Ge, In-F pair (In(Ge)–F(i)), defect charge 0, lattice constants taken from experiment by r²SCAN (remark: such values missed their lab check; one k-point can split like atoms by about 0.3 eV) -> germanium 2p initial-state core-level shift (CLS) in binding energy with respect to the pristine crystal, for the one atom with the lower value among 2 inequivalent types 4.3 Å from the center of the defect -0.15 eV, initial-state ΔEB(Ge 2p) w.r.t. perfect crystal (avg. of 2 atoms at r = 4.3 Å from defect center, higher-valued of 2 site types at this r) 0.09 eV, initial-state Ge 2p core-level binding-energy shift relative to the perfect crystal, averaged over 2 atoms 4.4 Å from the defect center -0.05 eV, Ge 2p initial-state CLS (binding-energy scale, perfect-crystal reference) of one atom at a distance of 6.0 Å from the defect centre 0.10 eV